Calculated properties

Ni₃Cu₄ (C2/m), (0 0 1) surface plane, slab thickness = 10.4 Å | r²SCAN+rVV10 | electronic density of states near the Fermi level (within about 0.2 eV): 0.750 states/eV per atom | spin polarization near EF: -52.72 % | highest spin moment of any atom: 0.686 Bohr magnetons